Crystal; Symmetry; Theory; Result
ZrFe6Ge6; P6/mmm, hexagonal; DFT-PBEsol; "plasma energy (carriers by spin, each) 1.5 eV; states at Fermi level (carriers by spin, each) 0.31 per eV per atom; electron phonon coupling lambda (carriers by spin, each) 0.54; transport electron phonon coupling (carriers by spin, each) 0.56"
TmPdSn; P-62m, hexagonal; DFT-r2SCAN; "plasma energy 3.3 eV; root mean square Fermi speed 0.47 ×10⁶ m/s; states of both spins at Fermi level 0.40 per eV per atom; electron phonon coupling lambda 0.35; transport electron phonon coupling 0.38; phonon energy below which half of the transport coupling lies 9.9 meV"
TaNb2Mo3; P4/mmm; PBEsol with spin–orbit coupling; "plasma energy (a) 8.1 eV; plasma energy (c) 7.3 eV"
CrB-type TaB; -; PBEsol with spin–orbit coupling; "plasma energy (a) 3.9 eV; plasma energy (b) 4.8 eV; plasma energy (c) 4.8 eV"
DyNi4B; P6/mmm, hexagonal; DFT-r2SCAN; "plasma energy 3.7 eV; root mean square Fermi speed 0.42 ×10⁶ m/s; states of both spins at Fermi level 0.36 per eV per atom; electron phonon coupling lambda 0.23; transport electron phonon coupling 0.23; phonon energy below which half of the transport coupling lies 16 meV"
DyPtAs; P63/mmc; DFT-r2SCAN; "plasma energy (a) 2.7 eV; plasma energy (c) 3.5 eV"
Sc3NiPt2In3; P-62m, hexagonal; DFT-r2SCAN; "plasma energy 4.0 eV; root mean square Fermi speed 0.38 ×10⁶ m/s; states of both spins at Fermi level 0.78 per eV per atom; electron phonon coupling lambda 0.55; transport electron phonon coupling 0.58; phonon energy below which half of the transport coupling lies 13 meV"
TmBi; Fm-3m; DFT-r2SCAN; "plasma energy 2.2 eV; root mean square Fermi speed 0.71 ×10⁶ m/s; states of both spins at Fermi level 0.11 per eV per atom; electron phonon coupling lambda 0.10; transport electron phonon coupling 0.11; phonon energy below which half of the transport coupling lies 14 meV"